Calculated properties

Formula  System  Functional  Remark  Reaction threshold energy from thermochemistry at 0 K [eV]
the gas-phase ion-pair formation e⁻ + Ru(PhEt) → Ru⁻ + PhEt⁺ + e⁻  PhEt: ethylbenzene  PBE0-D3(BJ)//ωB97X-D3(BJ)  not checked against measurements; an atom's spin-orbit lowering may be too small  9.53